Mn2CoIn (F-43m) (-1% biaxial strain in the (111) plane) was studied in r2SCAN+rVV10 (remark: not the ground state), where its DOS within ~0.2 eV of E_F equals 0.649 states/eV per atom, its mean carrier speed at the Fermi energy equals 3.488 10⁵ m/s, its spin polarization around the Fermi energy equals -37.58 %, its largest single-site spin moment (m_max) equals 3.749 μB, its energy difference ΔE with respect to the unstrained lattice equals 1.710 meV per atom and its mean in-plane stress (negative in compression) equals -2.352 GPa. Within DFT-PBEsol, the hafnium nitride Hf3N2 (#166) (at the lattice parameters of Ti3N2) is found to have a c-axis resistivity–mean free path product of 13.23 10⁻¹⁶ Ω m². Within PET-OMAD-S (machine-learned potential), the calcium aluminum selenide Ca3Al2Se6 (#146) is found to have a G_H of 11.20 GPa, a Hill Young's modulus E_H of 28.52 GPa, a c11 of 36.33 GPa, a c12 of 14.39 GPa, a c13 of 10.89 GPa and a c33 of 44.01 GPa. Within GW (G0W0@r2SCAN), the sodium lithium iodide Na4LiI5 (#71) is found to have a calculated electronic band gap of 5.96 eV.